First-principles data

Formula & Symmetry & experiment & Theory & Remark & Result \\
\hline
WCl₂ & Cmce & formation enthalpy = -255 kJ/mol, or -0.881 eV/atom (298 K) & optB88-vdW//rev-vdW-DF2 & not checked against measurements & enthalpy of formation -0.92 eV atom⁻¹ \\
PtI4 & Pbca & - & r²SCAN+rVV10//rev-vdW-DF2 & not checked against measurements & enthalpy of formation (from solid Pt and I₂ gas) -0.49 eV atom⁻¹ \\